Simulation summary

1. CSnPb$_{2}$ [Pmn2$_{1}$]: PET-OMat-S (machine-learned potential) (remark: doubtful: the cell and its end members may not have kept one structure) energy of mixing from CPb3 and CSn3 in the Pmmn structure 41.42 meV/atom
2. CSn$_{2}$Pb [Pmn2$_{1}$]: OFR2 (remark: doubtful: it includes the strain energy of another functional's geometry) energy of mixing from CPb3 and CSn3 in the Pmmn structure -13.35 meV/atom